DFT results

Q: What does DFT (r2SCAN) give for NiAs-type beryllium telluride (P6_3/mmc)?
A: The mass density is 5.84 g cm⁻³, the E_hull (compound itself excluded from the hull) is 568 meV atom⁻¹, the E_coh per atom is 2.93 eV atom⁻¹ and the density of states at the Fermi energy is 0.11 per eV per atom.
Experiment gives BeTe (F-43m) a cohesive energy of 661 kJ/mol, or 3.43 eV per atom (heats of formation). Experiment gives BeTe (zincblende, F-43m) a density of 5.09 g/cm³ (calculated density).